With ωB97X-D3(BJ), we obtain for gaseous NbF5(NCMe)⁻ (doublet, in loosely held pieces, anion of: (acetonitrile)pentafluoroniobium) a net Hirshfeld charge on the Nb atom of 0.82 e, a minimum Hirshfeld atomic charge q(F) of -0.39 e, a Hirshfeld charge of the most positive fluorine atom of -0.31 e, a Hirshfeld spin on Nb of 0.83, a least positive Hirshfeld spin population of any fluorine atom of 0.00 and a maximum Hirshfeld spin population ρs(F) of 0.06.